Calculated properties

Compound; Symmetry; System; Theory; Result
MgHgCd2Se4; I-42m; (101) surface; r2SCAN; surface energy σ 0.48 J/m^2
Hg₇Cd₂₄PtTe₃₂; Cmm2; -; r²SCAN+rVV10; "modulus of rigidity 13 GPa; modulus of elasticity 35 GPa"
murdochite-type Ni₆MnO₈; -; (100) surface; band alignment (HSE06, as a correction to r²SCAN+U); "conduction-band discontinuity ΔE_C with respect to GaAs (HSE06 hybrid functional) 0.92 eV; valence-band discontinuity ΔE_v seen by holes from GaAs (HSE06 hybrid functional) 1.14 eV; minimum carrier injection barrier from GaAs at the lowest-energy surface in HSE06 0.92 eV"
MnSn₈Ge₁₅O₄₈; P1; -; r2SCAN; ΔE_f -1.74 eV per atom